Calculated properties

thenardite (Na2SO4) (Fddd), +1.5% biaxial strain in the (001) plane by RPBE → mean electron mass 0.54 electron masses
TiWO5 (Pm) by r²SCAN (remark: doubtful) → mean electron mass 0.76 electron masses